Simulation summary

## MnNi5P (space group P4/mmm)
PET-OMat-S (machine-learned potential) results
G_VRH: 80.98 GPa
aggregate Young's modulus Y (VRH): 211.1 GPa
elastic stiffness c11: 259.9 GPa
elastic stiffness c12: 142.3 GPa
elastic stiffness c13: 138.7 GPa
elastic stiffness c33: 252.6 GPa

## La3SbBiAs (space group C2/c)
PET-OMat-S (machine-learned potential) results
G_VRH: 28.21 GPa
aggregate Young's modulus Y (VRH): 71.77 GPa
maximum zone-centre vibrational frequency of the computational cell: 142.3 cm-1
mixing energy relative to La3SbAs2 and La3SbBi2 in the Immm structure: 14.89 meV atom⁻¹
polycrystalline Poisson's ratio ν (Hill average): 0.272
longitudinal wave velocity of the polycrystalline aggregate: 3.661 km/s

## BaAgSn (space group P4/nmm)
PET-OMat-S (machine-learned potential) results
G_VRH: 12.53 GPa
aggregate Young's modulus Y (VRH): 33.08 GPa
elastic stiffness c11: 56.20 GPa
elastic stiffness c12: 10.51 GPa
elastic stiffness c13: 24.72 GPa
elastic stiffness c33: 43.87 GPa

## Ir2ZnGa (space group P4/mmm)
SevenNet-0 (machine-learned potential) results
G_VRH: 37.33 GPa
aggregate Young's modulus Y (VRH): 106.1 GPa
elastic stiffness c11: 250.0 GPa
elastic stiffness c12: 225.2 GPa
elastic stiffness c13: 200.2 GPa
elastic stiffness c33: 262.8 GPa

## Zn2HfO4 (space group Cmmm)
DFT (PBEsol) results
G_VRH: 53.62 GPa
aggregate Young's modulus Y (VRH): 145.6 GPa
polycrystalline Poisson's ratio ν (Hill average): 0.358
longitudinal wave velocity of the polycrystalline aggregate: 5.674 km/s
transverse sound velocity v_t of the polycrystalline aggregate: 2.671 km/s

## AgCuAl2S4 (space group I-42m)
PET-OMAD-S (machine-learned potential) results
G_VRH: 25.95 GPa
aggregate Young's modulus Y (VRH): 70.26 GPa
elastic stiffness c11: 101.9 GPa
elastic stiffness c12: 71.31 GPa
elastic stiffness c13: 68.04 GPa
elastic stiffness c33: 101.7 GPa

## Ti3Rh2Pd (space group P4/mmm)
SevenNet-0 (machine-learned potential) results
G_VRH: 22.44 GPa
aggregate Young's modulus Y (VRH): 64.18 GPa
elastic stiffness c11: 162.5 GPa
elastic stiffness c12: 138.2 GPa
elastic stiffness c13: 141.6 GPa
elastic stiffness c33: 228.8 GPa

## W3IrPt2 (space group P4/mmm)
DFT (PBEsol) results
G_VRH: 174.4 GPa
aggregate Young's modulus Y (VRH): 446.0 GPa
elastic stiffness c11: 677.2 GPa
elastic stiffness c12: 84.92 GPa
elastic stiffness c13: 242.3 GPa
elastic stiffness c33: 529.8 GPa

## MgZrFe4 (space group F-43m)
EAM (force field) results
G_VRH: 88.03 GPa
aggregate Young's modulus Y (VRH): 228.0 GPa
elastic stiffness c11: 286.9 GPa
elastic stiffness c12: 134.8 GPa
elastic stiffness c44: 97.08 GPa
polycrystalline Poisson's ratio ν (Hill average): 0.295

## Sc4IrZn3 (space group P4/mmm)
PET-OMat-S (machine-learned potential) results
G_VRH: 42.64 GPa
aggregate Young's modulus Y (VRH): 110.2 GPa
elastic stiffness c11: 159.8 GPa
elastic stiffness c12: 36.78 GPa
elastic stiffness c13: 71.15 GPa
elastic stiffness c33: 118.8 GPa

## BeCdGe2P4 (space group I-4)
PET-OMAD-S (machine-learned potential) results
G_VRH: 43.02 GPa
aggregate Young's modulus Y (VRH): 109.3 GPa
elastic stiffness c11: 118.7 GPa
elastic stiffness c12: 60.12 GPa
elastic stiffness c13: 59.26 GPa
elastic stiffness c33: 120.5 GPa

## Pt3Sn2S2 (space group R-3m)
PET-OMat-S (machine-learned potential) results
remark: doubtful: the cell is unstable against strain in DFT
G_VRH: 12.95 GPa
aggregate Young's modulus Y (VRH): 36.66 GPa
elastic stiffness c11: 74.89 GPa
elastic stiffness c12: 70.23 GPa
elastic stiffness c13: 59.57 GPa
elastic stiffness c33: 143.0 GPa

## NaLi3Sr2O4 (space group Cm)
r2SCAN meta-GGA results
G_VRH: 43.33 GPa
aggregate Young's modulus Y (VRH): 109.3 GPa
maximum zone-centre vibrational frequency of the computational cell: 563.2 cm-1
mixing energy relative to Na2SrO2 and Li2SrO2 in the P-3m1 structure: 22.71 meV atom⁻¹
polycrystalline Poisson's ratio ν (Hill average): 0.261
longitudinal wave velocity of the polycrystalline aggregate: 6.065 km/s

## ordered Hg0.25Zn0.75S0.5Se0.5 (space group Pm)
Stillinger-Weber (force field) results
G_VRH: 28.86 GPa
aggregate Young's modulus Y (VRH): 76.70 GPa
polycrystalline Poisson's ratio ν (Hill average): 0.329
longitudinal wave velocity of the polycrystalline aggregate: 4.464 km/s
transverse sound velocity v_t of the polycrystalline aggregate: 2.254 km/s
Debye characteristic temperature from elastic data: 266.1 K

## Ca3MgPNI2 (space group Pm)
PET-MAD-S 1.6+D3(BJ) (machine-learned potential) results
G_VRH: 24.53 GPa
aggregate Young's modulus Y (VRH): 62.05 GPa
polycrystalline Poisson's ratio ν (Hill average): 0.265
longitudinal wave velocity of the polycrystalline aggregate: 4.512 km/s
transverse sound velocity v_t of the polycrystalline aggregate: 2.552 km/s
Debye characteristic temperature from elastic data: 291.2 K

## MgZn2S2Te (space group Imm2)
PET-OMAD-S (machine-learned potential) results
G_VRH: 22.27 GPa
aggregate Young's modulus Y (VRH): 59.23 GPa
polycrystalline Poisson's ratio ν (Hill average): 0.330
longitudinal wave velocity of the polycrystalline aggregate: 4.601 km/s
transverse sound velocity v_t of the polycrystalline aggregate: 2.319 km/s
Debye characteristic temperature from elastic data: 271.5 K